Computed values

Crystal & Space group & System & Theory & Remark & Result \\
\hline
Ta2Fe3Co & - & (10-10) film, about 12 Å thick (on the ordered crystal's own axes), with Mo for the outermost Fe & HSE03 & - & calculated Eg 0.00 eV \\
Mo₂W₃Nb & P4/mmm, No. 123 & neutral W monovacancy (V_W) (next to 4 Mo and 4 W), 24-atom host supercell & optB88-vdW & - & D(E) averaged from about 0.4 eV below to about 0.4 eV above EF 0.677 states/eV per atom \\
SnTi₃C & P4/mbm, No. 127 & (100) surface, 11.8-Å-thick slab & PBEsol & - & surface formation energy 2.25 J/m² \\
CoBa₂N₂ & I4/mmm, No. 139 & (001) surface, 19.0-Å-thick slab & PBEsol & doubtful & magnetocrystalline anisotropy constant times film thickness, K·t (positive for an easy axis) 0.246 mJ/m² \\
ZnAg₂Sr & R3m, No. 160 & neutral interstitial H atom (Hᵢ), 32-atom host supercell & r2SCAN & - & D(E) averaged from about 0.4 eV below to about 0.4 eV above EF 0.399 states/eV per atom \\
CdCoMnSi & P4mm, No. 99 & (110) surface, 7.8-Å-thick slab & r2SCAN+rVV10 & - & D(E) averaged from about 0.2 eV below to about 0.2 eV above EF 0.622 states/eV per atom; spin polarization near EF -34.98 %; largest local spin magnetic moment μ_spin 3.564 μB \\
ordered W₀.₅Mo₀.₅Se₀.₅Te₁.₅ & Pmn2₁, No. 31 & freestanding sheet, 1 monolayer & HSE06 & doubtful: it includes the strain energy of another functional's geometry & E_f -0.33 eV per atom \\
Ga₂AgAsSe₂ & I4̄m2, No. 119 & (100) surface, 8.0-Å-thick slab & HSE12 & - & calculated minimum direct band gap 0.672 eV \\